Computed values

crystal; symmetry; case; functional; remark; result; lab value
TbCu₄In; F4̄3m, no. 216; -; PBEsol+SOC; -; "D(E) averaged from about 0.4 eV below to about 0.4 eV above E_F 1.138 states/eV per atom; maximum spin magnetic moment on a single atom 5.686 μ_B; max. abs. orbital moment on a single atom 1.870 μ_B"; -
TaIrCu₄; F4̄3m, no. 216; Ag substituting for Cu, 1 out of 16; DFT (r2SCAN); -; "a 6.757 angstrom; doped-site bond distance d_avg, averaged over the 6 nearest neighbours 2.448 angstrom; ΔV_atom/V_atom 2.033 %"; -
Pt7Ge; Fm-3m; neutral Pt vacancy (next to 2 Ge and 10 Pt), 32-atom cell; MS1; -; D(E) averaged from about 0.4 eV below to about 0.4 eV above E_F 0.897 states/eV per atom; -
Ru₃Cu₈; C2/m, no. 12; -; HISS; -; D(E) averaged from about 0.4 eV below to about 0.4 eV above E_F 0.436 states/eV per atom; -
ZrSHBr; R3m; sheet, 2 layers; r2SCAN+D3(BJ); doubtful; electron affinity 6.11 eV; -
MoIrSi; Pnma; neutral Ir vacancy, 24-atom cell; hybrid DFT (HSE06); -; D(E) averaged from about 0.4 eV below to about 0.4 eV above E_F 0.470 states/eV per atom; -
TaNbPd; P4/nmm, no. 129; (1 0 0) surface, t_film = 8.2 Å; SCAN+rVV10; -; work function Φ 3.97 eV; -
Pd8Cu; I4/mmm; -; PET-OMat-S (machine-learned potential); -; "Hill-averaged shear modulus G_H 40.62 GPa; E_Hill 112.2 GPa; elastic tensor component C11 229.7 GPa; elastic tensor component C12 97.39 GPa; elastic tensor component C13 145.5 GPa; elastic tensor component C33 182.7 GPa"; -
rock salt niobium(IV) carbide; Fm3̄m, no. 225; Mn substituting for Nb, 1 out of 16; SevenNet-l3i5 (machine-learned potential); -; substitution energy 2.38 eV; -
PdTl₂Br₂Cl₄; I4/mmm, no. 139; (1 0 0) surface, t_film = 6.9 Å; SG4; -; calculated lowest direct bandgap 1.050 eV; -
ScAgSnS₃; Cmcm, no. 63; -; DFT-PBEsol; -; "hole effective mass (harmonic mean over directions) 0.681 mₑ; Hill-averaged shear modulus G_H 22.74 GPa; E_Hill 58.33 GPa; Hill-averaged Poisson ratio 0.283; polycrystalline P-wave velocity 3.979 km/s"; -
Cu2ZnSiS4; Pc; Te substituting for S (site 2 of 4), 1 in 16; hybrid DFT (HSE06); -; "calculated largest energy gap near the Fermi level 2.839 eV; calculated HOMO-LUMO gap 2.839 eV"; undoped Cu2ZnSiS4 (phase not stated): optical gap 3.25 eV (300 K, unpolarized, absorption)
URh₂Ge₂; P4/nmm, no. 129; (1 0 0) surface, t_film = 6.2 Å; DFT (r2SCAN); "not the ground state; doubtful: the cell's symmetry or starting geometry may have kept it from a lower structure"; maximum spin magnetic moment on a single atom 2.652 μ_B; -
K₃BAs₂; C2/c, no. 15; (1 1 0) surface, t_film = 12.6 Å; HISS; -; calculated electronic band gap 1.93 eV; -
Y3ScIn4; P4/mmm; (110) surface, 12.9 Å film; DFT (r2SCAN); -; work function Φ 3.72 eV; -
Fr2AsP2; Fmmm; neutral P vacancy, 30-atom cell; r2SCAN+rVV10; -; "calculated largest energy gap near the Fermi level 0.289 eV; calculated HOMO-LUMO gap 0.289 eV"; -